First-principles data

| crystal | symmetry | measured | functional | ΔHf [eV per atom] |
|---|---|---|---|---|
| AlMo7O12 | R-3 | - | r²SCAN+U | -2.09 |
| Fe2MoO6 | P-421m | - | r²SCAN+U | -1.75 |
| MnZrGeN3 | P63mc | - | r2SCAN meta-GGA | -0.78 |
| Hf4Ta5W10 | R3m | - | r2SCAN meta-GGA | -0.09 |
| YCoMnF7 | P212121 | - | r²SCAN+U | -3.37 |
| Ti2Mo3Al5 | C2/m | - | r2SCAN meta-GGA | -0.34 |
| spinel Y2MgS4 | Fd-3m | - | r2SCAN meta-GGA | -2.19 |
| CrAu5 | C2/m | - | r2SCAN meta-GGA | -0.06 |
| InCr2BS6 | P21/m | - | r²SCAN+rVV10 | -0.77 |
| Lu2O3 | P42/nmc | Lu2O3 (Ia-3): formation enthalpy = -1878.2 kJ/mol (298.15 K) | r²SCAN+rVV10 | -3.73 |
| Al3TiO6 | P1 | - | r²SCAN+U | -3.29 |
| CoNb2Mo2S8 | Imm2 | - | r²SCAN+rVV10 | -1.00 |